Calculated properties

formula, space group, system, functional, remark, result, expt.
high quartz (SiO₂), -, +0.75% uniaxial deformation along [11̄00], GGA-PBEsol, -, cell parameter a 5.113 Å; lattice parameter c 5.545 Å; ρ_calc 2.394 g/cm3; average nearest-neighbor distance 1.618 Å; smallest first-neighbour distance of silicon 1.617 Å; maximum distance from Si to its first-shell neighbors 1.618 Å, "unstrained SiO2 (high-quartz, P6422): a = 5.02, c = 5.48 Å (high-temperature form); unstrained SiO2 (β-quartz, P6222): density = 2.53 g/cm³ (high-temperature phase)"
Cr₃MoSi₄, #146, -, GGA-PBE, -, N(E) within ~0.2 eV of EF 0.966 states/eV per atom, -
Ag₅Cl₃Br₂, #71, -, GGA-PBE, doubtful, directionally averaged hole effective mass (harmonic mean) 0.611 m_0, -
Ti2TaMoRu4, P4/mmm, -, GGA-PBE, -, formation energy from the elements -0.4 eV atom⁻¹, -
MoWSTe₃, #156, +2% uniaxial deformation along [112̄0], rev-vdW-DF2, -, directionally averaged hole effective mass (harmonic mean) 0.975 m_0; strain energy per atom 3.801 meV/atom; applied uniaxial stress (σ > 0 for tension) 2.630 GPa, -
TiCo2Be, Fm-3m, -, GGA-PBE, -, mean magnitude of the group velocity on the Fermi surface 3.154 10⁵ m/s, -
InScYN₃, #63, -, GGA-PBE, -, V/N 13 Å³ per atom, -
In6PAs5, Cm, -, HSE, -, calculated energy band gap 0.5 eV, -